dissociation step *(CH3)2NNH2 → *N(CH3)2 + *NH2 on the (111) facet of Rh / harmonic transition-state theory on optB88-vdW//rev-vdW-DF2 (remark: the same calculation in rev-vdW-DF2 missed its lab check on barriers) / log10 k_f(200 °C) in s⁻¹: 10.8 / log10 k_f(300 °C) in s⁻¹: 11.3 / log10 k_f(400 °C) in s⁻¹: 11.6 / log10 of the site-normalized backward rate constant in s⁻¹ at unit coverages, 300 °C: 1.2 / reactive sticking coefficient at 300 °C (log10): 0.0